First-principles data

Within ωB97X-D3(BJ), gaseous SbI (name: antimony monoiodide) is found to have an internuclear separation R(Sb–I) of 2.638 Å.